Simulation summary

Compound  Symmetry  Case  Method  Remark  Result
Mg7Ga4  P-6m2  neutral Ga vacancy (10-fold site), 33-atom cell, Mg-rich  PBEsol  -  E_form 0.55 eV
ordered Ge1.5Si2.5C3  Cm, No. 8  -  r2SCAN  -  average DOS within approximately ±0.4 eV of the Fermi level 0.109 states/eV per atom
ordered Ga0.625Al0.375Sb  Cmm2, No. 35  Se dopant on a Sb site (Se_Sb) (next to 3 Al and 1 Ga), substituted fraction x = 1/16  LDA  -  theoretical highest occupied to lowest unoccupied eigenvalue gap 0.000 eV
Ti5TaCo4  P4/mmm  -  MACE-MPA-0 (machine-learned potential)  -  heat of formation -0.31 eV/atom
La3RhAl3Sn2  P31m, No. 157  Sb dopant on a Sn site (Sb_Sn), substituted fraction x = 1/6  r2SCAN+SOC  -  average DOS within approximately ±0.4 eV of the Fermi level 0.451 states/eV per atom
Y3Ir2Pd  Cmmm  -  PBEsol  -  heat of formation -0.81 eV/atom
Zr3Ti3NiSb2  P31m, No. 157  Ag dopant on a Ti site (Ag_Ti), substituted fraction x = 1/9  LDA  doubtful: it includes the strain energy of another functional's geometry  ΔE_sub 0.43 eV
W2Mo7Pt3  Pm  -  HSE06  -  average DOS within approximately ±0.4 eV of the Fermi level 0.638 states/eV per atom
ThPbI6  P-31c, No. 163  Se dopant on an I site (Se_I), substituted fraction x = 1/24  r2SCAN+rVV10  -  net magnetic moment of the simulation cell (spin only) 1 μ_B; largest local spin magnetic moment μ_spin 0.503 μ_B
NbV2C  Cmcm  (010) surface, 8.8 Å film  PBEsol  -  work function Φ 3.99 eV
AgTlSn2Cl6  P1, No. 1  -  HSE06  -  theoretical largest eigenvalue gap in the neighborhood of the Fermi level 3.371 eV; theoretical highest occupied to lowest unoccupied eigenvalue gap 3.371 eV
Hf5Te4  I4/m, No. 87  Sc dopant on a Hf site (Sc_Hf) (13-fold site), substituted fraction x = 1/15  PBEsol  -  average DOS within approximately ±0.4 eV of the Fermi level 0.589 states/eV per atom